Calculated properties

- Mg2Cd3SSe4 (No. 44): HSE12 calculated widest band gap in the vicinity of the Fermi level 2.592 eV, calculated highest occupied to lowest unoccupied eigenvalue gap 2.592 eV
- MgCrGaS4 (No. 74), V_{Mg}^0 defect, 28-atom cell, from the pure elements: HSE06 (remark: doubtful: it includes the strain energy of another functional's geometry) E_form 5.65 eV
- TiRu6Si5(010) (No. 65), 12.4 Å film: PET-OMat-S (machine-learned potential) surface energy σ 1.58 J/m²
- PdAuSnBi(11-20) (No. 156), 8.6 Å film: HSE06 (remark: doubtful: it includes the strain energy of another functional's geometry) surface energy σ 0.70 J/m²
- Ba2TaO4(001) (No. 139), 19.9 Å film: r²SCAN DOS within ~0.2 eV of E_F 0.329 states/eV per atom
- Cu3AsS4 (No. 215), Co_{Cu} defect, 1 in 12: BEEF-vdW DOS within ~0.4 eV of E_F 0.416 states/eV per atom, electron spin polarization in an energy window around E_F -3.21 %, highest spin moment of any atom 1.550 Bohr magnetons
- ZnAlNO(100) (No. 29), 8.2 Å film: r2SCAN+D3(BJ)-ATM VBM depth below vacuum 5.71 eV
- YGaI (No. 164): rVV10 DOS within ~0.2 eV of E_F 0.196 states/eV per atom
- PdZn3(100) (No. 139), 7.4 Å film: LDA (remark: doubtful: it includes the strain energy of another functional's geometry) surface energy σ 1.61 J/m²
- Lu3AlO6 (R-3), neutral Lu interstitial, 40-atom cell, from the pure elements: r2SCAN+D4 E_form 5.23 eV
- Sc3HfCu2(110) (No. 123), 9.0 Å film: HSE06 (remark: doubtful: it includes the strain energy of another functional's geometry) surface energy σ 1.34 J/m²
- SrZn2AlSi(100) (No. 107), 4.2 Å film: PBEsol electron work function 3.53 eV
- ScTeI (No. 59), two-dimensional crystal, 1 layer: LDA conduction band minimum below the vacuum level 4.67 eV
- AgH3NBr (P21/m), P substituting for N, 1 in 12: PET-OMat-S (machine-learned potential) substitution energy 1.48 eV
- Ag2CuPO4 (No. 1), V_{O}^0 defect (site 3 of 4), 32-atom cell: r²SCAN mean outward relaxation of the nearest neighbours around the defect -0.131 Å, maximum host-atom displacement 0.848 Å
- BaLa2Pt(11-20) (No. 166), 6.3 Å film: r²SCAN nearest-neighbor distance averaged over all atoms 3.207 Å, slab thickness between the outermost nuclei 4.717 Å, closest atom–atom distance 2.797 Å
- PrRuSi2(010) (No. 11), 4.1 Å film: PBEsol+SOC DOS within ~0.2 eV of E_F 2.097 states/eV per atom, highest spin moment of any atom 2.028 Bohr magnetons, max. abs. orbital moment on a single atom 1.414 Bohr magnetons
- MnGeTe3 (No. 148): r2SCAN+rVV10 calculated electronic band gap 0.00 eV
- VPtSe4, P_{Se} defect (site 3 of 4) in a sheet, 12.5% P: HSEsol (remark: doubtful) VBM depth below vacuum 5.42 eV
- MgHgTe2(110) (No. 122), 11.4 Å film: HSE06 conduction band minimum below the vacuum level 3.73 eV
- SnGe5Si5C (Cm): r²SCAN V/N 20.5 Å³/atom
- CaYAgAl (No. 216): r2SCAN-L DOS within ~0.4 eV of E_F 0.554 states/eV per atom
- Ir3Si(101) (No. 140), 10.9 Å film: r²SCAN electron work function 5.07 eV
- Z phase (NbCrN), (101) surface plane, 5.5 Å film: HSE06 electron work function 4.10 eV
- V2MnPd6 (No. 12): r²SCAN formation energy -0.26 eV/atom
- WN2 (Fd-3m), S substituting for N, 1 in 16: PET-OMat-S (machine-learned potential) substitution energy 0.21 eV
- Sc2FeIn(110) (No. 123), 9.0 Å film: PBEsol (remark: doubtful) DOS within ~0.2 eV of E_F 1.105 states/eV per atom
- gray antimony (Sb), Au_{Sb} defect, 1 in 32: AM05 (remark: doubtful: it includes the strain energy of another functional's geometry) substitution energy 0.47 eV
- Cr4BC (Fdd2): r²SCAN DOS within ~0.4 eV of E_F 0.730 states/eV per atom, ΔH_mix relative to Cr2B (Fddd) and Cr2C (Fddd) -20.73 meV per atom
- HfNbTe4 (P-3m1), Bi substituting for Nb, 1 in 4: MACE-MPA-0 (machine-learned potential) (remark: doubtful: it includes the strain energy of another functional's geometry) substitution energy 1.51 eV
- BaSrCrNbO6 (F-43m): PBEsol (remark: not the ground state) electron effective mass 0.54 mₑ
- BaScAgS2Se (Cmcm), (110) surface, 3.8 Å film: r2SCAN+rVV10 surface energy σ 0.76 J/m²